compound, case, functional, remark, result
InGaZnO4 (R3m) with Sn on 11.1% of the In sites (1.4×10²¹ cm⁻³), "crystal with Ga and Zn in separate layers, periodic array of neutral dopants, at the undoped r2SCAN lattice, no spin-orbit coupling", HSE06 on r²SCAN geometries, not checked against measurements, Fermi energy measured from the bottom of the conduction band for rigid filling of the undoped host bands with as many electrons 1.329 eV; DOS(E_F) of the pristine host under equivalent rigid-band electron doping 2e+21 per eV per cm³
silicon-doped R3m InGaZnO4 with a dopant concentration of 1.4×10²¹ cm⁻³ (11.1% of the zinc sites), "crystalline, Ga and Zn in distinct layers, ordered neutral dopants, lattice constants fixed at pristine r2SCAN values, SOC neglected", r2SCAN meta-GGA, not checked against measurements, E_F − E_C 1.863 eV
4H-SiC (P63mc) with Sb on 2.78% of the C sites (1.3×10²¹ cm⁻³), "periodic array of neutral dopants, site beside 4 Si (hexagonal), at the undoped r2SCAN lattice, site symmetry 3m, no spin-orbit coupling", HSE06 on r²SCAN geometries, "not checked against measurements; another form is close in energy, and other methods may prefer it", Fermi energy measured from the bottom of the conduction band in the dopant-free host with as many added electrons and a uniform neutralizing background 0.384 eV
P-4m2 Si3Ge with 2.5×10²⁰ As atoms/cm³ occupying 0.694% of the Si positions, "ordered alloy, periodic array of neutral dopants, site beside 2 Si and 2 Ge, at the undoped r2SCAN lattice, site symmetry mm2, no spin-orbit coupling", TASK on r²SCAN geometries, "not checked against measurements; another form is close in energy, and other methods may prefer it; the sampled k-points may miss some valleys", Fermi energy measured from the bottom of the conduction band in the dopant-free host with as many added electrons and a uniform neutralizing background 0.299 eV
Si3Ge (P-4m2) with P on 6.25% of the Ge sites (7.5×10²⁰ cm⁻³), "ordered alloy, periodic array of neutral dopants, at the undoped r2SCAN lattice, no spin-orbit coupling", TASK on r²SCAN geometries, not checked against measurements; the sampled k-points may miss some valleys, Fermi energy measured from the bottom of the conduction band in the dopant-free host with as many added electrons and a uniform neutralizing background 0.466 eV
"Sn-doped β-Ga2O3 (C2/m, 2.5% of Ga sites substituted, 9.5×10²⁰ cm⁻³)", "neutral dopants periodically arranged on sites with 6-fold oxygen coordination, undoped lattice constants from r2SCAN, SOC omitted", HSE06 on r²SCAN geometries, not checked against measurements, Fermi energy measured from the bottom of the conduction band in the dopant-free host with as many added electrons and a uniform neutralizing background 1.071 eV
P42/mnm phase of SnO2 containing 1.1×10²¹ antimony atoms per cm³ in place of 4.17% of its tin atoms, "periodic neutral impurities, r2SCAN lattice of the undoped host, spin-orbit coupling neglected", HSE06 on r²SCAN geometries, not checked against measurements, Fermi energy measured from the bottom of the conduction band in the dopant-free host with as many added electrons and a uniform neutralizing background 1.356 eV
GaN (P63mc) with S on 2.08% of the N sites (9.2×10²⁰ cm⁻³), "periodic array of neutral dopants, at the undoped r2SCAN lattice, no spin-orbit coupling", HSE06 on r²SCAN geometries, not checked against measurements, Fermi energy measured from the bottom of the conduction band for rigid filling of the undoped host bands with as many electrons 1.159 eV; DOS(E_F) of the pristine host under equivalent rigid-band electron doping 1.6e+21 per eV per cm³
P42/mnm SnO2 containing 8.6×10²⁰ H atoms/cm³ in place of 1.56% of the O atoms, "periodic neutral impurities, r2SCAN lattice of the undoped host, spin-orbit coupling neglected", r2SCAN meta-GGA, not checked against measurements; the Fermi level is uncertain, E_F − E_C 0.927 eV
Si (Fd-3m) with Bi on 0.463% of the Si sites (2.3×10²⁰ cm⁻³), "periodic array of neutral dopants, at the undoped r2SCAN lattice, no spin-orbit coupling", LAK on r²SCAN geometries, not checked against measurements, E_F − E_C 0.119 eV
"4.5×10²⁰ cm⁻³ Bi-doped SiC (polytype 3C, F-43m, Si-site dopant fraction 0.926%)", "periodic neutral impurities, r2SCAN lattice of the undoped host, spin-orbit coupling neglected", LAK on r²SCAN geometries, not checked against measurements, E_F − E_C 0.293 eV
Si3Ge (P-4m2) with P on 4.17% of the Si sites (1.5×10²¹ cm⁻³), "ordered alloy, periodic array of neutral dopants, site beside 4 Si, at the undoped r2SCAN lattice, site symmetry -42m, no spin-orbit coupling", TASK on r²SCAN geometries, "not checked against measurements; another form is close in energy, and other methods may prefer it; the sampled k-points may miss some valleys", E_F − E_C 0.590 eV